Computed values

| compound | symmetry | case | observed | functional | remark | result |
|---|---|---|---|---|---|---|
| ordered Cd₀.₂₅Hg₀.₂₅Zn₀.₅S | P4̄2m, No. 111 | - | - | vdW-DF-cx | - | energy of formation -0.71 eV/atom |
| Ti3Mo5 | P4mm | - | - | PBEsol | - | volume 15.5 Å³/atom |
| ordered CdSn₀.₅Si₀.₅As₂ | I4̄, No. 82 | - | - | r2SCAN+D3(BJ)-ATM | - | mean electron mass 0.05 m_e |
| Rb2PdF5 | P4/mmm | at 2.5 GPa | - | HSE12s | - | volume 17.9 Å³/atom |
| Zn₂CoSn | P6₃/mmc, No. 194 | - | - | PBEsol | - | elastic constant C33 187.0 GPa; elastic constant C44 39.48 GPa; Poisson's ratio (Hill average) 0.357; longitudinal speed of sound in a polycrystal 4.404 km/s; transverse speed of sound in a polycrystal 2.077 km/s; elastic Debye temperature 280.1 K |
| S | P3₂21, No. 154 | +1.5% strain along [0001], no Poisson relaxation | unstrained S (orthorhombic, Fddd): refractive index = 2.04 (at 589 nm) | HSE06+BSE | - | binding energy of the lowest direct exciton 0.813 eV; energy of the lowest bright exciton 2.902 eV; refractive index at 589 nm with excitons 2.651 |
| InAlAsSb | P2221 | - | - | HSE06 | - | lowest optical phonon at the zone centre (negative if imaginary) 48.49 cm⁻¹ |
| ordered RbSbS₀.₅Te₁.₅ | P1, No. 1 | - | - | LDA | - | calculated band gap 1.10 eV |
| SrB₂PtO₆ | R3̄, No. 148 | biaxial ε_∥ = +3%, (112̄0) plane | - | HSE06 | - | calculated smallest direct gap 4.036 eV |
| Rb4PbP2 | R-3m | - | - | r2SCAN | - | energy of formation -0.19 eV/atom |
| ordered Mg₀.₅Hg₀.₅Se | P3m1, No. 156 | - | - | HSE06 | - | calculated band gap 0.98 eV |
| ordered Mg₀.₅Hg₀.₅S | P4̄m2, No. 115 | - | - | PBEsol | - | volume 23.9 Å³/atom |
| CaRh₂Zn₂B | P4/mmm, No. 123 | - | - | vdW-DF-cx | - | calculated band gap 0.00 eV |
| NaNO₂ | Amm2, No. 38 | - | NaNO2 (Imm2): optical gap = 3.14 eV (293 K) | PBEsol+D3 | - | calculated smallest direct gap 1.383 eV |
| AlGa₂P₂Sb | Cm, No. 8 | biaxial ε_∥ = -1%, (100) plane | - | PBEsol | without LO-TO splitting | top optical phonon 431 cm-1 |
| NaGeAs | R3m | - | - | PBEsol | - | calculated smallest direct gap 0.657 eV |